| Formula | Space group | System | Functional | Remark | Result |
|---|---|---|---|---|---|
| the reaction BH* → B* + H* on Mo(110) precovered with 23.2 B per nm² | - | 1.12 nm² cell | harmonic transition-state theory on optB88-vdW//rev-vdW-DF2 | the same calculation in rev-vdW-DF2 missed its lab check on clean surfaces' barriers | log10 of the forward rate constant in s⁻¹ (200 °C) 12.2; log10 of the forward rate constant in s⁻¹ (300 °C) 12.3; log10 of the forward rate constant in s⁻¹ (400 °C) 12.4; log10 of the backward rate constant in s⁻¹ (300 °C, per site at unit coverages) 8.9 |
| a-Al$_2$O$_3$ (7.2 OH/nm²) | - | H2 adsorbed on a full inhibitor layer of pivalic acid (bound by tBuCOOH + OH* → C5H9O2* + H2O; 3.6 per nm²), 1.11 nm² supercell | r2SCAN+rVV10 | one patch of a glass that a learned potential made; the slab has a lower form | change in the cell's dipole moment on adsorption (positive if its positive end points outward) -0.01 e Å; zero-point correction to the adsorption energy 0.03 eV; harmonic entropy of adsorption (250 °C, 1 bar) -56 J/(mol K) |
| dinickel silicide (Ni$_2$Si) | Pnma, No. 62 | F bound to the Ni vacancy, lowest-energy Ni site, F coordinated to 1 Si | DFT-r2SCAN | - | shortest F-Si distance 1.70 Å; distance of F from the nearest ideal Ni site (a vacated one) 0.68 Å |
| c-silicon | - | substitutional Se complexed with substitutional In, charge +1, atom: Si with 3 Si at 2.34 to 2.36 Å and 1 Se at 2.45 Å, 2.5 Å from the defect | PBEsol ΔSCF on r2SCAN geometries | such values missed their lab check; one k-point can split like atoms by about 0.3 eV; the frozen core may make Si's shifts 10 to 20% too large; less sure, as charge may have moved towards the hole | core-level Si 2p binding-energy shift (relative to the perfect crystal) 1.03 eV |
| monoclinic P21/c Hf$_{0.5}$Zr$_{0.5}$O$_2$ doped with 12.5% Ti on the cation sites | - | epitaxially strained to the (001) plane of the polar phase at 0% biaxial strain, in its own lowest-energy orientation, single Hf$_{14}$Zr$_{14}$Ti$_4$O$_{64}$ SQS | DFT (LDA) | not checked against measurements | mean static permittivity (at fixed strain) 20.7; static permittivity normal to the film (at fixed strain, with its long axis along the film's normal and its twofold axis in the film's plane) 16.4; mean optical permittivity 5.45; lowest principal static permittivity (at fixed strain) 16.0; middle principal static permittivity (at fixed strain) 22.5; highest principal static permittivity (at fixed strain) 23.5 |
| BH(CO) + H channel of gas-phase BH$_2$(CO) dissociation | - | - | r2SCAN-D4//ωB97X-D3(BJ) | not checked against measurements | bond dissociation energy at 0 K 3.69 eV |
| heavily doped SiGe (F-43m) with 3.12% substitution of Ge by Sb ([Sb] = 7.3×10²⁰ cm⁻³) | - | long-range-ordered alloy, regularly spaced neutral dopants, constrained to the pristine r2SCAN cell, no SO coupling | LAK on r2SCAN geometries | not checked against measurements | Fermi level above the conduction band edge (undoped host with as many electrons in rigid bands) 0.226 eV; density of states at the Fermi level (undoped host with as many electrons in rigid bands) 5.1e+21 per eV per cm³ |
| gaseous Si(CF3)Cl3⁺ | - | doublet, cation of: trichloro(trifluoromethyl)silane | ωB97X-D3(BJ) | - | Si-C distance 2.479 Å; Si-Cl distance (center to ligand) 1.963 Å; C-Si-Cl angle 97 degrees; Cl-Si-Cl angle 118 degrees |
| gaseous Ru(C2H4)(CO)4 | - | name: tetracarbonyl(ethylene)ruthenium | ωB97M-V//ωB97X-D3(BJ) | - | C 2p share of the orbital emptied by vertical ionization 40 %; Ru 4d share of the orbital emptied by vertical ionization 38 %; C 2s share of the orbital emptied by vertical ionization 9 %; O 2p share of the orbital emptied by vertical ionization 6 %; root-mean-square radius of the orbital emptied by vertical ionization 1.8 Å |
| reaction Mo(CO)(PF$_3$)(g) + e⁻ → Mo(CO)(g) + PF$_3$⁻(g) | - | - | B2GP-PLYP-D3(BJ)//ωB97X-D3(BJ) | not checked against measurements; a ground state's spin is unsure | thermochemical threshold energy at 0 K 2.29 eV |
| In-Ga-Zn oxide (amorphous, 1:3:2 metal atomic ratio) | - | O atom (bonded to 1 In, 1 Ga and 2 Zn; 2.58 Å from the defect) at an O vacancy holding two H (charge 0; as two H on metals; the missing O was bonded to 1 Ga and 3 Zn; nearest metals Ga at 1.8 Å, Zn at 2.0 Å, Zn at 2.2 Å, Zn at 2.2 Å and Ga at 3.0 Å) | DFT-r2SCAN | not checked against measurements; a learned potential made the glass; with the core hole its sign may differ | initial-state O 1s binding-energy shift (relative to its element's mean in the defect-free film) 0.15 eV; initial-state O 1s binding-energy shift (relative to the same atom without the defect) 0.29 eV |
| Sc-doped wurtzite AlN with Sc on 33.3% of cation sites | - | stress-free, single Al$_{32}$Sc$_{16}$N$_{48}$ special quasirandom structure, lowest-barrier path found without constraints for polarization reversal in 48 formula units | DFT (LDA) | not checked against measurements | switching barrier 56.8 meV per formula unit |
| a-HfO$_2$ (6.7 OH/nm²) | - | reaction O-H* + HfCp2Me2 → O-Hf(C5H5)Me2* + CpH (HfCp2Me2 = bis(cyclopentadienyl)dimethylhafnium) at a full inhibitor layer of bis(dimethylamino)dimethylsilane (bound by SiMe2(NMe2)2 + H* → SiC4H12N* + C2H7N; 1.7 per nm²), 1.19 nm² supercell, gas pressure 10 Pa | transition-state theory on rev-vdW-DF2//r2SCAN+rVV10 | not checked against measurements; an upper limit; from a constrained structure, not a true saddle; includes a rearrangement of the surface; one patch of a glass that a learned potential made; the final products' energy is unknown; the true top may be higher; with estimated vibrations | log10 of the net rate per site in s⁻¹, ignoring competing reactions (150 °C) -28.8; log10 of the net rate per site in s⁻¹, ignoring competing reactions (250 °C) -23.8; log10 of the net rate per site in s⁻¹, ignoring competing reactions (350 °C) -20.4 |
| bilayer of H-WSTe (Te-W-S from the bottom) on MoSe2 sliding from AbA BcB to AbA CaC stacking | - | stacking notation starts at the bottom, capitals mark anions, common in-plane lattice imposed on the layers | DFT (LDA) | not checked against measurements | peak interlayer shear stress (out of AbA CaC stacking) 692 MPa |
| Hf(NEtMe)4 adsorbed on amorphous InGaZnO4 with 6.9 OH per nm² | - | coverage 0.43 per nm², intact | r2SCAN+rVV10 | one small patch, and a learned potential made the glass; the surface is metastable, as it has a lower form; at best metastable, as a reacted form is lower in r2SCAN+rVV10 | shortest bond from adsorbate Hf to surface O 2.19 Å; shortest bond from adsorbate N to surface Ga 2.00 Å; shortest hydrogen bond (O-H···N, from the surface's H to the acceptor) 1.78 Å; largest change in Hf-N bond length on adsorption 0.227 Å; largest change in C-N bond length on adsorption 0.028 Å; largest change in C-H bond length on adsorption -0.011 Å |
| a-Si$_3$N$_4$ surface at coverages of 4.3 nm⁻² for NH$_2$ and 4.3 nm⁻² for NH | - | C atom (in CO2; bonded to 2 O, and to N of the surface) of reacted CO2 (turned into CH2NO2 (with NH2 from the slab, on Si)), adsorbed at a surface density of 0.86 × 10¹⁴ per cm² | PBEsol ΔSCF on r2SCAN+rVV10 geometries | its lab check passed, but had no case like this; one small patch, and a learned potential made the glass; the surface is metastable, as it has a lower form; other products may be lower; less sure, as electrons probably drifted into a level that the hole pulls down | core-level C 1s binding energy (from the vacuum level of the adsorbate-free surface, calibrated to one measured line) 293.93 eV |
| bare Cu(111) slab | - | I atom (bonded to 4 F, and to Cu of the surface) of intact adsorbed IF5, adsorbed at a surface density of 1.14 × 10¹⁴ per cm² | PBEsol ΔSCF on r2SCAN+rVV10 geometries | not checked against measurements; partly dissociated, with a bond stretched by over 18% | core-level I 3d5/2 binding-energy shift (relative to I bonded to 5 F in gaseous IF5, after adding the adsorbate-free surface's work function) -5.75 eV |
| O–P bond cleavage in adsorbed PO, leaving O* and P*, on Al$_3$Ta(110) with Al termination | - | - | harmonic transition-state theory on optB88-vdW//rev-vdW-DF2 | the same calculation in rev-vdW-DF2 missed its lab check on barriers; the saddle is mainly another motion than the bond's breaking | log10 of the forward rate constant in s⁻¹ (200 °C) 10.6; log10 of the forward rate constant in s⁻¹ (300 °C) 11.0; log10 of the forward rate constant in s⁻¹ (400 °C) 11.2; log10 of the backward rate constant in s⁻¹ (300 °C, per site at unit coverages) -2.4 |
| gas-phase dissociation Mo(NtBu)2Me⁻ → Mo(NtBu)2⁻ + CH3 | - | - | ωB97M-V//ωB97X-D3(BJ) | not checked against measurements; a ground state's spin is unsure | dissociation energy at 0 K 2.82 eV |
| initially bare MgO(100), after replacing 5.7 O per nm² by 2 Cl each | - | reaction O(surface) + 2 HCl(g) → 2 Cl(surface) + H2O(g), 1.41 nm² cell | rev-vdW-DF2//r2SCAN+rVV10 | not checked against measurements; a rebuilt layer, which a real surface needn't reach | mean reaction energy (from zero up to this coverage) -0.94 eV; mean reaction energy (from 2.8 per nm² up to this coverage) -0.88 eV |
| clean TiN(100) | - | reaction HfCl4 → HfCl3* + Cl* at a full inhibitor layer of ethanol (bound by EtOH → C2H5O* + ½ H2; 6.7 per nm²), less one molecule per cell,, 1.78 nm² supercell, gas pressure 10 Pa | transition-state theory on r2SCAN+rVV10 | not checked against measurements; from a constrained structure, not a true saddle; the rate leaves out the wait in a deeper state, so may be far too fast; the top may be a constrained point on the way into the layer; with estimated vibrations | log10 of the prefactor of the reaction from the adsorbed state in s⁻¹ (250 °C) 12.1; log10 of the rate constant of the reaction from the adsorbed state in s⁻¹ (250 °C) 10.2 |
| parallel bilayer of H-WTe2 on H-MoTe2 sliding from AbA BcB to AbA CaC stacking | - | stacking notation starts at the bottom, capitals mark anions, common in-plane lattice imposed on the layers | optB86b-vdW | not checked against measurements; sensitive to the choice of valence shells | interlayer binding energy (in AbA CaC stacking) 24.72 meV/Å²; sliding barrier (out of AbA CaC stacking) 22.80 meV per unit cell; sliding barrier per area (out of AbA CaC stacking) 2.122 meV/Å²; sliding barrier (out of AbA BcB stacking) 20.38 meV per unit cell; peak interlayer shear stress (out of AbA CaC stacking) 523 MPa |
| gas-phase reaction TaHCl4 → TaCl3 + HCl | - | - | r2SCAN-D4//PBE0-D3(BJ) | not checked against measurements; a ground state's spin is unsure | reaction enthalpy at 298 K 252.5 kJ/mol |
| loss of one H atom from adsorbed CHOH to the surface, forming COH* and H*, on Si-terminated CoSi$_2$(111) | - | - | harmonic transition-state theory on rev-vdW-DF2 | this method missed its lab check on barriers | log10 of the forward rate constant in s⁻¹ (200 °C) 1.5; log10 of the forward rate constant in s⁻¹ (300 °C) 3.4; log10 of the forward rate constant in s⁻¹ (400 °C) 4.8; log10 of the backward rate constant in s⁻¹ (300 °C, per site at unit coverages) 5.5 |
| polar orthorhombic ZrO$_2$ whose cation sites are 6.25% Al and 3.12% Ce, with 1.56% of the O sites vacant to compensate | - | zero stress, single Zr$_{29}$Al$_2$CeO$_{63}$ SQS, homogeneous polarization switching via the tetragonal phase | HSE06 on r2SCAN+rVV10 geometries | - | theoretical band gap (at the transition state) 3.80 eV |
| amorphous-phase Si$_2$N$_2$O | - | reaction Si-O + NH3 → Si-NH2 + H-O of one molecule with one Si-O bond, one representative Si–O–Si bridge (angle 114°, bond to be broken 1.64 Å), attacked Si linked to 1 O and 3 N, leaving O to 2 Si, molecule alongside but not yet reacted | r2SCAN+rVV10 | a learned potential made the glass; other bonds change too | distance from the attacked Si to the leaving O 1.63 Å; distance from the attacked Si to the molecule's N 3.00 Å; distance from the molecule's N to the transferred H 1.03 Å; distance from the leaving O to the transferred H 2.37 Å |
| free pair of neutral lanthanum and tantalum atoms | - | lowest potential curve found, separated-atom asymptote set to zero | scalar-relativistic LDA | not checked against measurements | interaction energy (0.4 Å apart) 8639.4 eV; interaction energy (0.45 Å apart) 5958.5 eV; interaction energy (0.5 Å apart) 4254.9 eV; interaction energy (0.6 Å apart) 2320.2 eV; interaction energy (0.7 Å apart) 1320.3 eV; interaction energy (0.8 Å apart) 777.7 eV |
| removal of one neutral hydrogen atom from GeHFCl$_2$⁺ in vacuum to leave GeFCl$_2$⁺ | - | - | ωB97M-V//ωB97X-D3(BJ) | not checked against measurements | dissociation energy at 0 K 0.84 eV |
| HCHO on Al-terminated γ-TiAl(110) | - | - | RPBE//rev-vdW-DF2 | the same calculation in rev-vdW-DF2 missed its lab check | adsorption energy (negative if bound) -1.24 eV; formation energy (against CH4(g), H2O(g) and H2(g)) 1.13 eV |
| amorphous In-Ga-Zn oxide (In:Ga:Zn = 1:3:6) | - | Ga atom (neighbours O at 1.82, 1.84 and 1.88 Å; nearest metal Ga at 2.72 Å; 2.82 Å from the defect) with the most spin in its sphere at an O vacancy holding one H (charge 0; as H on metal; the missing O was bonded to 1 Ga and 3 Zn; nearest metals Ga at 1.8 Å, Zn at 1.9 Å, Zn at 2.4 Å, Zn at 2.7 Å and Ga at 2.9 Å) | HSE06 on r2SCAN geometries | not checked against measurements; a learned potential made the glass; it may ionize in a larger cell; this method's Ga and In couplings were 30 to 70% too small in two measured radicals; the isotropic part lacks core polarization; this form is never the stable one in HSE06 | isotropic ⁶⁹Ga hyperfine coupling 1377 MHz; principal ⁶⁹Ga hyperfine value (smallest in size) 1324 MHz; principal ⁶⁹Ga hyperfine value (middle in size) 1329 MHz; principal ⁶⁹Ga hyperfine value (largest in size) 1478 MHz |
| electron-induced ion-pair dissociation of gaseous Co(CO)$_2$(NO)(PH$_3$) into PH$_3$⁺ and Co(CO)$_2$(NO)⁻ | - | - | B2GP-PLYP-D3(BJ)//ωB97X-D3(BJ) | not checked against measurements | thermochemical threshold energy at 0 K 9.48 eV |
| W ad-cluster of 2 atoms on a freestanding MoS$_2$ sheet one layer thick, lacking one in 16 of its top S atoms | - | most favorable adsorption geometry found, cluster unreacted with the surface | DFT-PBEsol | the same calculation in r2SCAN+rVV10 missed its lab check; rests on an intact structure that is metastable against reacting with the surface; the flat form isn't level | energy per atom relative to the bulk metal 3.32 eV; binding energy per atom against free atoms (positive if bound) 5.82 eV |